DFT results

We ran PBEsol on RbAgAsCl₆ (space group C2) and found that its shear modulus (Hill average) is 4.02 GPa, its Young's modulus (Hill average) is 10.87 GPa, its Poisson's ratio (Hill average) is 0.351, its longitudinal speed of sound in a polycrystal is 2.453 km/s, its transverse speed of sound in a polycrystal is 1.175 km/s and its elastic Debye temperature is 125.9 K.